DFT results

| Formula | Case | Method | Remark | Impurity segregation energy from substitutional solution in bulk copper, energetically most favourable site (negative if bound) [eV] |
|---|---|---|---|---|
| Te at the Σ3 (111)[1-10] symmetric tilt grain boundary in fcc Cu | one solute atom per 0.66 nm² | DFT-r2SCAN | this method missed its lab check | 0.02 |